First-principles data

Task: estimate the r2SCAN and HSE06 result for barium silver palladium fluoride (BaAgPdF₆) (P1).
Answer: maximum e33 over all directions 0.28 C m⁻², piezoelectric coefficient d33 maximized over crystal orientation 5.5 pC/N, maximum shear piezoelectric response d_shear 11.4 pC/N, hydrostatic piezoelectric strain coefficient (magnitude) 3.5 pC/N, maximum longitudinal piezoelectric voltage coefficient 68.3 mV m/N and maximum thickness-mode electromechanical coupling coefficient k_t² 1.0 %

Q: What does r²SCAN give for bismuth magnesium palladium oxide (Bi₂MgPdO₆) (P2₁/c) (T = 300 K)?
A: The lattice thermal conductivity (kL) is 3.4 W m⁻¹ K⁻¹, the isotopically pure κph is 3.4 W m⁻¹ K⁻¹, the κL at 100 nm grain size is 2.4 W m⁻¹ K⁻¹, the phonon thermal diffusivity is 1.3 mm²/s, the ρc_v is 2.70 MJ/(m³ K) and the heat-capacity-weighted anharmonic linewidth-to-frequency ratio in percent is 3.3.

Q: What does r2SCAN and HSE06 give for calcium zirconium iridium oxide (CaZr₂IrO₈) (Cmmm)?
A: The ε_inf is 6.14, the ionic part of the relative permittivity is 22.1, the refractive index is 2.48, the double refraction is 0.295, the sub-bandgap reflectance is 0.181 and the αel is 23.1 Å³ per formula unit.

Q: What does HSE06 with spin–orbit coupling give for mobile electrons in calcium tin oxide (CaSnO₃) (Imma)?
A: The Seebeck coefficient S at T = 600 K and doping concentration 1e+18 cm⁻³ is -454 μV K⁻¹, the Seebeck coefficient S at T = 600 K and doping concentration 1e+19 cm⁻³ is -260 μV K⁻¹ and the Seebeck coefficient S at T = 600 K and doping concentration 1e+20 cm⁻³ is -97 μV K⁻¹.

Task: estimate the r2SCAN with spin–orbit coupling result for p-type carriers in bismuth tin sulfide (Bi₂Sn₅S₈) (P-3m1) (remark: The undoped crystal's own electrons and holes change the coefficient by 10 μV/K or more up to 10²⁰ per cm³ at 300 K, up to 10²⁰ at 600 K and up to 10²⁰ at 900 K, and the second set's often at heavier doping and lower temperature too. Those values hang on the overlap, and on giving electrons and holes the same relaxation time. r2SCAN can close a real gap. HSE06 gives these bands no gap).
Answer: Seebeck coefficient S at T = 900 K and doping concentration 1e+18 cm⁻³ 46 μV K⁻¹, Seebeck coefficient S at T = 900 K and doping concentration 1e+19 cm⁻³ 47 μV K⁻¹, Seebeck coefficient S at T = 900 K and doping concentration 1e+20 cm⁻³ 59 μV K⁻¹ and Seebeck coefficient S at T = 900 K and doping concentration 1e+21 cm⁻³ 64 μV K⁻¹

Task: estimate the r²SCAN result for X2-Lu₂SiO₅.
Answer: RMS atomic displacement (O, a axis, 298 K) 0.087 angstrom, root-mean-square displacement of oxygen atoms along b at 298 K 0.085 angstrom and O c-axis RMS displacement at 298 K 0.089 angstrom

Q: What does r2SCAN+U give for DyCoO3 (Pnma) (at 300 K)?
A: The intragrain lattice thermal conductivity along a for a grain size of 100 nm is 6.2 W m⁻¹ K⁻¹, the intragrain lattice thermal conductivity along b for a grain size of 100 nm is 6.0 W m⁻¹ K⁻¹ and the κL along c in a single 100 nm grain is 5.6 W m⁻¹ K⁻¹.

Q: What does r²SCAN give for KNaSmTaO₅ (P4/nmm) (T = 300 K)?
A: The median mean free path of heat carriers is 28 nm, the v_median of heat-carrying phonons is 2.3 km s⁻¹ and the median relaxation time of heat-carrying phonons is 11 ps.

Q: What does HSE06 with spin–orbit coupling give for p-type carriers in ruthenium bromide (RuBr₃) (Pmmn)?
A: The Seebeck coefficient S at room temperature and doping concentration 1e+18 cm⁻³ is 749 μV K⁻¹, the Seebeck coefficient S at room temperature and doping concentration 1e+19 cm⁻³ is 551 μV K⁻¹, the Seebeck coefficient S at room temperature and doping concentration 1e+20 cm⁻³ is 353 μV K⁻¹ and the Seebeck coefficient S at room temperature and doping concentration 1e+21 cm⁻³ is 162 μV K⁻¹.

Q: What does r2SCAN+rVV10 give for strontium magnesium selenide (SrMgSe₂) (R-3m) (T = 600 K)?
A: The percentage ratio of third-order to harmonic forces under classical thermal sampling is 27, the four-phonon percentage of the total scattering rate of heat-carrying phonons is 20 and the off-diagonal contribution to lattice thermal conductivity in percent is 12.

Q: What does r²SCAN give for Ba2AgScO4 (P4/mmm) (at 300 K)?
A: The median mean free path of heat carriers is 11 nm, the v_median of heat-carrying phonons is 2.9 km s⁻¹ and the median relaxation time of heat-carrying phonons is 5.7 ps.

Q: What does r²SCAN give for SrZn₃(CO₃)₄ (R32)?
A: The first-neighbor distance r(C–O) is 1.28 angstrom, the first-neighbor distance r(Zn–O) is 2.03 angstrom and the first-neighbor distance r(Sr–O) is 2.47 angstrom.